{"compound": "methylated amorphous SiO2 (a model of SiOCH), with 2.8 Si-CH3 and 1.4 OH per nm²", "system": "H2 adsorbed on a full inhibitor layer of CF3COOH (bound by CF3COOH + OH* → C2O2F3* + H2O; 0.7 per nm²), 1.45 nm² cell, gas at 10 Pa", "method": "transition-state theory on optB88-vdW//r2SCAN+rVV10", "remark": "r2SCAN+rVV10 missed its lab check on layers' densities and losses; one patch of a glass that a learned potential made; the slab may have a lower form", "log10(equilibrium coverage) of the molecularly adsorbed species at 250 °C, as a fraction of sites and with reactions neglected": -6.3}